Simulation summary

According to r²SCAN+U, Fe2ScVO6 (#146) has a volume of 10.5 Å^3/atom. According to r²SCAN+U, Y2AgNiO5 (#14) (remark: the magnetic order is undecided) has a net spin moment of 0.11 μB/atom. According to r²SCAN, MnRhO4 (#109) has a volume of 9.8 Å^3/atom. According to r²SCAN, Hf5Zn4 (I4/mmm) has a shear modulus G of 60 GPa and an elastic modulus of 155 GPa. At the r²SCAN+rVV10 level, YBiO (#10) shows a ρ of 7.86 g/cm3, a decomposition energy (negative if stable) of 44 meV atom⁻¹, a cohesion energy of 5.69 eV per atom and a DOS(E_F) of 0.20 per eV per atom. At the r²SCAN level, RbNdTa2O6 (P1) (remark: 4f moments left out) shows a net spin moment of 0.00 μB/atom. According to r²SCAN, ε-tantalum mononitride (#189) has a critical strain at the ideal tensile strength of 32 % and an ideal tensile strength along the c axis of 79.3 GPa. At the r²SCAN+rVV10 level, Sn3NbTe5 (#2) shows a maximum atomic magnetic moment μ_max of 0.17 Bohr magnetons, a volume magnetization μ_0M of 0.00 T and an abs((N_↑ − N_↓)/(N_↑ + N_↓)) at E_F of 0.00 %.